Calculated properties

- cyclo[CH2CH2CH2CH2CH2CH2CHCH] adsorbed on Al/Cu-terminated θ-CuAl2(101): rev-vdW-DF2 longest intra-adsorbate C-C bond length 1.55 Å